DFT results

amorphous gallium-zinc oxide (5:1 Ga:Zn), O atom (bonded to 3 Ga; 3.67 Å from the defect) at an O vacancy (charge 0; the missing O was bonded to 3 Ga; nearest metals Ga at 1.5 Å, Ga at 1.6 Å, Ga at 2.8 Å, Ga at 3.1 Å and Ga at 3.7 Å) by r2SCAN (remark: such values missed their lab check; a learned potential made the glass) -> ¹⁷O quadrupole coupling C_Q (eQV_zz/h) 4.89 MHz, asymmetry parameter η of the electric field gradient tensor 0.78
amorphous Ga2O3, O atom (bonded to 3 Ga; 3.86 Å from the defect) at interstitial H (charge -1; as a hydroxyl; nearest metals Ga at 2.3 Å, Ga at 2.3 Å, Ga at 2.4 Å, Ga at 2.5 Å and Ga at 2.9 Å) by r2SCAN (remark: such values missed their lab check; a learned potential made the glass; metals trap two of the electrons; includes a lasting rearrangement of the glass) -> ¹⁷O quadrupole coupling C_Q (eQV_zz/h) 4.63 MHz, asymmetry parameter η of the electric field gradient tensor 0.54
a-InGaZnO$_{4}$ obtained at a quenching rate of 3 K ps⁻¹, O atom (bonded to 4 In; 3.69 Å from the defect) at an O vacancy (charge +2; the missing O was bonded to 2 In and 1 Ga; nearest metals In at 2.0 Å, Ga at 2.1 Å, Ga at 2.5 Å, In at 2.7 Å and Ga at 3.3 Å) by r2SCAN (remark: such values missed their lab check; a learned potential made the glass) -> ¹⁷O quadrupole coupling C_Q (eQV_zz/h) -1.24 MHz, asymmetry parameter η of the electric field gradient tensor 0.29
amorphous indium-zinc oxide (2:1 In:Zn), O atom (bonded to 4 In; 2.67 Å from the defect) at an O vacancy holding one H (charge -1; as H on metal; the missing O was bonded to 3 In and 1 Zn; nearest metals In at 1.9 Å, In at 2.1 Å, In at 2.6 Å, Zn at 2.7 Å and In at 2.9 Å) by LAK on r2SCAN geometries (remark: such values missed their lab check; a learned potential made the glass; it may ionize in a larger cell; metals trap two of the electrons, and in HSE06 such forms are almost never as stable as charge +1) -> ¹⁷O quadrupole coupling C_Q (eQV_zz/h) -1.31 MHz
amorphous In-Ga-Zn oxide (In:Ga:Zn = 3:1:2), O atom (bonded to 2 In and 1 Ga; 2.38 Å from the defect) at interstitial H (charge -1; as H on metal; nearest metals Zn at 1.7 Å, In at 1.8 Å, In at 2.8 Å, In at 2.8 Å and Ga at 3.4 Å) by r2SCAN (remark: such values missed their lab check; a learned potential made the glass; usually not the lowest form at this charge) -> ¹⁷O quadrupole coupling C_Q (eQV_zz/h) 5.38 MHz, asymmetry parameter η of the electric field gradient tensor 0.55
a-InGaZnO (In:Ga:Zn = 1:1:2), O atom (bonded to 1 In, 1 Ga and 2 Zn at 1.86 to 2.14 Å), quenched, defect-free, sample ID 7 by LAK on r2SCAN geometries (remark: such values missed their lab check; a learned potential made the glass) -> ¹⁷O quadrupole coupling C_Q (eQV_zz/h) -3.76 MHz
a-InGaZnO (In:Ga:Zn = 2:1:3), O atom (bonded to 3 Zn; to 1 Ga and 3 Zn without the defect; 2.64 Å from the defect) at interstitial H (charge -1; as a hydroxyl; nearest metals Zn at 2.4 Å, Ga at 2.4 Å, In at 2.6 Å, In at 2.8 Å and Zn at 3.0 Å) by HSE06 on r2SCAN geometries (remark: such values missed their lab check; a learned potential made the glass; metals trap two of the electrons, and in HSE06 such forms are almost never as stable as charge +1) -> ¹⁷O quadrupole coupling C_Q (eQV_zz/h) 5.98 MHz
a-InGaZnO (In:Ga:Zn = 1:3:6), O atom (bonded to 3 In and 1 Zn; 3.81 Å from the defect) at an O vacancy (charge +2; the missing O was bonded to 1 Ga and 3 Zn; nearest metals Zn at 2.0 Å, Zn at 2.1 Å, Zn at 2.1 Å, Ga at 2.5 Å and Zn at 3.2 Å) by LAK on r2SCAN geometries (remark: such values missed their lab check; a learned potential made the glass) -> ¹⁷O quadrupole coupling C_Q (eQV_zz/h) 3.30 MHz
amorphous In-Ga-Zn oxide (In:Ga:Zn = 10:1:1), O atom (bonded to 4 In; 2.90 Å from the defect) at interstitial H (charge -1; as a hydroxyl; nearest metals In at 2.6 Å, In at 2.6 Å, In at 2.7 Å, In at 2.8 Å and In at 3.1 Å) by HSE06 on r2SCAN geometries (remark: such values missed their lab check; a learned potential made the glass; it may ionize in a larger cell; metals trap two of the electrons, and in HSE06 such forms are almost never as stable as charge +1) -> ¹⁷O quadrupole coupling C_Q (eQV_zz/h) 2.73 MHz
amorphous gallium-zinc oxide (1:2 Ga:Zn), O atom (bonded to 2 Ga and 2 Zn; 3.61 Å from the defect) at an O vacancy holding two H (charge +2; as one H on metal and a hydroxyl; the missing O was bonded to 1 Ga and 3 Zn; nearest metals Ga at 1.7 Å, Zn at 2.3 Å, Zn at 2.8 Å, Zn at 3.0 Å and Zn at 3.4 Å) by r2SCAN (remark: such values missed their lab check; a learned potential made the glass) -> ¹⁷O quadrupole coupling C_Q (eQV_zz/h) 1.51 MHz, asymmetry parameter η of the electric field gradient tensor 0.20
amorphous gallium-zinc oxide (1:1 Ga:Zn), O atom (neighbours Zn at 1.88 Å (which has 4 O), Ga at 1.92 Å (5 O), Zn at 1.95 Å (4 O); 2.62 Å from the defect) at interstitial H (charge -1; as H on metal; nearest metals Ga at 1.5 Å, Zn at 2.8 Å, Zn at 2.9 Å, Ga at 3.1 Å and Ga at 3.2 Å) by LAK on r2SCAN geometries (remark: such values missed their lab check; a learned potential made the glass; usually not the lowest form at this charge) -> ¹⁷O quadrupole coupling C_Q (eQV_zz/h) 4.02 MHz, asymmetry parameter η of the electric field gradient tensor 0.03
amorphous Ga-Zn oxide (Ga:Zn = 2:1), O atom (bonded to 2 Ga and 1 Zn at 1.82 to 2.06 Å), defect-free, quenched sample 8 by r2SCAN with semicore states (remark: such values missed their lab check; a learned potential made the glass; the sign means little, as η is near 1) -> ¹⁷O quadrupole coupling C_Q (eQV_zz/h) -5.34 MHz
amorphous indium-zinc oxide (1:2 In:Zn), O atom (bonded to 2 In and 2 Zn; 2.89 Å from the defect) at an O vacancy (charge +2; the missing O was bonded to 4 Zn; nearest metals Zn at 2.0 Å, Zn at 2.1 Å, Zn at 2.3 Å, Zn at 2.5 Å and Zn at 3.5 Å) by LAK on r2SCAN geometries (remark: such values missed their lab check; a learned potential made the glass; includes a lasting rearrangement of the glass) -> ¹⁷O quadrupole coupling C_Q (eQV_zz/h) -2.01 MHz
a-InGaZnO (In:Ga:Zn = 5:1:3), O atom (bonded to 4 In; 3.47 Å from the defect) at an O vacancy with one H 2.5 Å away (charge -1; as H on metal; the missing O was bonded to 3 In and 1 Zn; the metals nearest to the vacant site are In at 1.6 Å, In at 1.8 Å, Zn at 2.7 Å, In at 2.7 Å and In at 3.3 Å) by r2SCAN (remark: such values missed their lab check; a learned potential made the glass; metals trap two of the electrons, and in HSE06 such forms are almost never as stable as charge +1) -> ¹⁷O quadrupole coupling C_Q (eQV_zz/h) 3.78 MHz, asymmetry parameter η of the electric field gradient tensor 0.32
amorphous indium-gallium oxide (1:2 In:Ga), O atom (bonded to 3 In; 3.22 Å from the defect) at an O vacancy holding two H (charge +2; as one H on metal and a hydroxyl; the missing O was bonded to 2 Ga; nearest metals Ga at 1.8 Å, Ga at 2.0 Å, Ga at 2.7 Å, In at 3.3 Å and In at 3.5 Å) by HSE06 on r2SCAN geometries (remark: such values missed their lab check; a learned potential made the glass) -> ¹⁷O quadrupole coupling C_Q (eQV_zz/h) 4.60 MHz
a-InGaZnO (In:Ga:Zn = 3:1:1), O atom (bonded to 3 In and 1 Ga; 3.51 Å from the defect) at interstitial H (charge -1; as a hydroxyl; nearest metals Ga at 2.5 Å, In at 2.7 Å, Ga at 2.7 Å, In at 2.9 Å and Ga at 3.1 Å) by LAK on r2SCAN geometries (remark: such values missed their lab check; a learned potential made the glass; it may ionize in a larger cell; metals trap two of the electrons, and in HSE06 such forms are almost never as stable as charge +1; includes a lasting rearrangement of the glass) -> ¹⁷O quadrupole coupling C_Q (eQV_zz/h) 3.89 MHz
amorphous indium-zinc oxide (1:5 In:Zn), O atom (bonded to 1 In and 3 Zn; 3.09 Å from the defect) at an O vacancy holding two H (charge +2; as one H on metal and a hydroxyl; the missing O was bonded to 4 Zn; nearest metals Zn at 1.7 Å, Zn at 2.0 Å, Zn at 2.2 Å, Zn at 2.6 Å and In at 3.1 Å) by r2SCAN (remark: such values missed their lab check; a learned potential made the glass; includes a lasting rearrangement of the glass) -> ¹⁷O quadrupole coupling C_Q (eQV_zz/h) 2.48 MHz, asymmetry parameter η of the electric field gradient tensor 0.37
amorphous In2O3, O atom (bonded to 4 In; 3.71 Å from the defect) at interstitial H (charge -1; as a hydroxyl; nearest metals In at 2.6 Å, In at 2.7 Å, In at 2.7 Å, In at 2.9 Å and In at 2.9 Å) by LAK on r2SCAN geometries (remark: such values missed their lab check; a learned potential made the glass; metals trap two of the electrons, and in HSE06 such forms are almost never as stable as charge +1; includes a lasting rearrangement of the glass) -> ¹⁷O quadrupole coupling C_Q (eQV_zz/h) -1.31 MHz
amorphous indium-zinc oxide (5:1 In:Zn), O atom (bonded to 3 In; 1.79 Å from the defect) at interstitial H (charge +1; as a hydroxyl; nearest metals In at 2.6 Å, In at 2.7 Å, In at 2.8 Å, In at 2.9 Å and In at 3.1 Å) by HSE06 on r2SCAN geometries (remark: such values missed their lab check; a learned potential made the glass) -> ¹⁷O quadrupole coupling C_Q (eQV_zz/h) 3.88 MHz
amorphous gallium-zinc oxide (1:5 Ga:Zn), O atom (of a hydroxyl; neighbours Zn at 1.95 Å (which has 4 O), Zn at 2.00 Å (4 O); H at 0.983 Å; 0.98 Å from the defect) at interstitial H (charge +1; as a hydroxyl; nearest metals Zn at 2.4 Å, Zn at 2.6 Å, Zn at 3.1 Å, Ga at 3.1 Å and Zn at 3.1 Å) by r2SCAN (remark: such values missed their lab check; a learned potential made the glass) -> ¹⁷O quadrupole coupling C_Q (eQV_zz/h) 6.82 MHz, asymmetry parameter η of the electric field gradient tensor 0.54
amorphous In-Ga-Zn oxide (In:Ga:Zn = 2:3:1), O atom (bonded to 1 In and 2 Ga; 3.89 Å from the defect) at an O vacancy (charge +2; the missing O was bonded to 1 In and 2 Ga; nearest metals Ga at 2.3 Å, Ga at 2.4 Å, In at 2.6 Å, Zn at 2.8 Å and Ga at 3.1 Å) by LAK on r2SCAN geometries (remark: such values missed their lab check; a learned potential made the glass; includes a lasting rearrangement of the glass) -> ¹⁷O quadrupole coupling C_Q (eQV_zz/h) 4.21 MHz
amorphous indium-zinc oxide (1:1 In:Zn), O atom (bonded to 1 In and 2 Zn at 1.91 to 2.11 Å), quenched, defect-free, sample ID 5 by LAK on r2SCAN geometries (remark: such values missed their lab check; a learned potential made the glass) -> ¹⁷O quadrupole coupling C_Q (eQV_zz/h) 3.96 MHz
a-InGaZnO (In:Ga:Zn = 1:3:2), O atom (of a hydroxyl; neighbours Ga at 1.91 Å (which has 5 O), Zn at 2.07 Å (5 O); H at 0.971 Å; 0.97 Å from the defect) at interstitial H (charge +1; as a hydroxyl; nearest metals Ga at 2.3 Å, Ga at 2.4 Å, Zn at 2.5 Å, Zn at 2.9 Å and Ga at 3.1 Å) by LAK on r2SCAN geometries (remark: such values missed their lab check; a learned potential made the glass; includes a lasting rearrangement of the glass) -> ¹⁷O quadrupole coupling C_Q (eQV_zz/h) -6.76 MHz, asymmetry parameter η of the electric field gradient tensor 0.66
amorphous indium-gallium oxide (2:1 In:Ga), O atom (bonded to 3 Ga; 3.86 Å from the defect) at interstitial H (charge +1; as a hydroxyl; nearest metals In at 2.5 Å, Ga at 2.6 Å, In at 2.6 Å, Ga at 2.8 Å and In at 2.8 Å) by LAK on r2SCAN geometries (remark: such values missed their lab check; a learned potential made the glass; the sign means little, as η is near 1) -> ¹⁷O quadrupole coupling C_Q (eQV_zz/h) -2.26 MHz
amorphous In-Ga-Zn oxide (In:Ga:Zn = 1:4:1), O atom (bonded to 3 Ga and 1 Zn at 1.88 to 2.49 Å), defect-free, quenched sample 3 by LAK on r2SCAN geometries (remark: such values missed their lab check; a learned potential made the glass) -> ¹⁷O quadrupole coupling C_Q (eQV_zz/h) 5.44 MHz
a-InGaZnO (In:Ga:Zn = 2:1:2), O atom (bonded to 1 In, 1 Ga and 1 Zn; 2.67 Å from the defect) at interstitial H (charge -1; as H on metal; nearest metals In at 1.8 Å, In at 2.2 Å, Ga at 2.7 Å, Zn at 2.8 Å and Ga at 2.9 Å) by LAK on r2SCAN geometries (remark: such values missed their lab check; a learned potential made the glass; usually not the lowest form at this charge) -> ¹⁷O quadrupole coupling C_Q (eQV_zz/h) 3.90 MHz
amorphous In-Ga oxide (In:Ga = 1:1), O atom (bonded to 3 In and 1 Ga at 2.07 to 2.19 Å), defect-free, quenched sample 8 by r2SCAN with semicore states (remark: such values missed their lab check; a learned potential made the glass) -> ¹⁷O quadrupole coupling C_Q (eQV_zz/h) 1.78 MHz
amorphous indium-gallium oxide (3:1 In:Ga), O atom (bonded to 3 In; to 4 In without the defect; 2.81 Å from the defect) at an O vacancy holding one H (charge -1; as H on metal; the missing O was bonded to 4 In; nearest metals In at 2.0 Å, In at 2.3 Å, In at 2.3 Å, In at 2.3 Å and In at 3.6 Å) by r2SCAN (remark: such values missed their lab check; a learned potential made the glass; it may ionize in a larger cell; metals trap two of the electrons, and in HSE06 such forms are almost never as stable as charge +1) -> ¹⁷O quadrupole coupling C_Q (eQV_zz/h) 3.04 MHz, asymmetry parameter η of the electric field gradient tensor 0.27
a-InGaZnO (In:Ga:Zn = 1:1:4), O atom (bonded to 4 Zn; 2.86 Å from the defect) at an O vacancy with one H 3.8 Å away (charge -1; as H on metal; the missing O was bonded to 1 In, 1 Ga and 2 Zn; the metals nearest to the vacant site are Zn at 1.6 Å, In at 1.6 Å, Zn at 2.1 Å, Zn at 2.4 Å and Ga at 2.9 Å) by LAK on r2SCAN geometries (remark: such values missed their lab check; a learned potential made the glass; it may ionize in a larger cell; metals trap two of the electrons, and in HSE06 such forms are almost never as stable as charge +1) -> ¹⁷O quadrupole coupling C_Q (eQV_zz/h) -2.41 MHz
a-InGaZnO (In:Ga:Zn = 3:2:1), O atom (bonded to 1 In, 1 Ga and 1 Zn; 1.77 Å from the defect) at interstitial H (charge +1; as a hydroxyl; nearest metals Ga at 2.5 Å, In at 2.7 Å, Zn at 2.8 Å, Ga at 3.1 Å and In at 3.1 Å) by LAK on r2SCAN geometries (remark: such values missed their lab check; a learned potential made the glass; includes a lasting rearrangement of the glass) -> ¹⁷O quadrupole coupling C_Q (eQV_zz/h) 3.60 MHz
a-InGaZnO (In:Ga:Zn = 1:2:1), O atom (bonded to 2 Ga and 1 Zn; 3.25 Å from the defect) at an O vacancy holding one H (charge -1; as H on metal; the missing O was bonded to 1 In, 1 Ga and 1 Zn; nearest metals In at 1.6 Å, Zn at 1.9 Å, Ga at 2.1 Å, Ga at 3.1 Å and Ga at 3.3 Å) by HSE06 on r2SCAN geometries (remark: such values missed their lab check; a learned potential made the glass; it may ionize in a larger cell; metals trap two of the electrons, and in HSE06 such forms are almost never as stable as charge +1; includes a lasting rearrangement of the glass) -> ¹⁷O quadrupole coupling C_Q (eQV_zz/h) 5.54 MHz